Simulation summary

| compound | space group | system | functional | lowest ω_opt(Γ) (< 0 if imaginary) [cm^-1] |
|---|---|---|---|---|
| Ge3Si5 | Pmm2 | +4.5% biaxial strain in (001), no Poisson relaxation | DFT (PBEsol) | 97.78 |